Calculated properties

Task: estimate the PBEsol result for SnCuAg2 (#156) (at a pressure of 5 GPa).
Answer: density of states within about 0.2 eV of the Fermi level 0.330 states/eV per atom

Task: estimate the PBE result for Pt2GeSi (#26) ((001) biaxial strain, ε = -1.5%).
Answer: density of states within about 0.2 eV of the Fermi level 0.247 states/eV per atom, energy relative to the unstrained cell 5.364 meV/atom and mean in-plane stress, positive in tension -3.473 GPa

Q: What does r2SCAN give for NbTiMoN3 (Amm2) (-0.8% biaxial strain in the (001) plane)?
A: The density of states within about 0.2 eV of the Fermi level is 0.108 states/eV per atom, the energy relative to the unstrained cell is 3.488 meV/atom and the mean in-plane stress, positive in tension is -6.474 GPa.

Q: What does r²SCAN+rVV10 give for Sn2Fe3Cr3 (#38) (remark: doubtful)?
A: The density of states within about 0.2 eV of the Fermi level is 0.574 states/eV per atom, the spin polarisation near the Fermi level is 13.76 % and the largest spin moment on one atom is 2.549 μB.

Task: estimate the LAK result for GaNiPdCu (#216) (at a pressure of 5 GPa).
Answer: density of states within about 0.2 eV of the Fermi level 0.510 states/eV per atom and mean Fermi velocity 5.784 10⁵ m/s

Task: estimate the PBEsol result for Pb3SiGe4 (P3m1) (-0.75% uniaxial strain along [1-100]).
Answer: density of states within about 0.2 eV of the Fermi level 0.163 states/eV per atom, energy relative to the unstrained cell 0.339 meV/atom and uniaxial stress, positive in tension -0.490 GPa

Q: What does PBE give for MoZrN2 (#187)?
A: The density of states within about 0.2 eV of the Fermi level is 0.404 states/eV per atom and the mean Fermi velocity is 4.381 10⁵ m/s.

Q: What does r2SCAN give for VMoTe4 (#187) ((0001) biaxial strain, ε_∥ = +1.5%, ε_⊥ = 0)?
A: The density of states within about 0.2 eV of the Fermi level is 0.153 states/eV per atom, the spin polarisation near the Fermi level is 53.97 % and the largest spin moment on one atom is 1.278 μB.

Task: estimate the r2SCAN result for Co2Hf (#227) (at a pressure of 3 GPa).
Answer: density of states within about 0.2 eV of the Fermi level 1.290 states/eV per atom

Q: What does r2SCAN give for FeCoPdNi (Pmmm) (-3% biaxial strain in the (100) plane)?
A: The density of states within about 0.2 eV of the Fermi level is 0.469 states/eV per atom, the spin polarisation near the Fermi level is -44.03 % and the largest spin moment on one atom is 3.120 μB.

Q: What does PBE give for WVS4 (P-6m2)?
A: The density of states within about 0.2 eV of the Fermi level is 0.273 states/eV per atom, the spin polarisation near the Fermi level is -40.40 % and the largest spin moment on one atom is 0.938 μB.

Task: estimate the LDA result for ZnLa (#221).
Answer: density of states within about 0.2 eV of the Fermi level 0.961 states/eV per atom and mean Fermi velocity 4.556 10⁵ m/s

Task: estimate the PBEsol+U result for CuCd2MgO4 (#156).
Answer: density of states within about 0.2 eV of the Fermi level 0.198 states/eV per atom, spin polarisation near the Fermi level -89.27 % and largest spin moment on one atom 0.661 μB

Q: What does PBE give for WRuO5 (#38)?
A: The density of states within about 0.2 eV of the Fermi level is 0.255 states/eV per atom.

Q: What does rev-vdW-DF2 give for FeHfGe (#189) ((10-10) biaxial strain, ε = -2%)?
A: The density of states within about 0.2 eV of the Fermi level is 0.550 states/eV per atom.

Q: What does PBE give for Ni3IrGeSi3 (#6)?
A: The density of states within about 0.2 eV of the Fermi level is 0.274 states/eV per atom.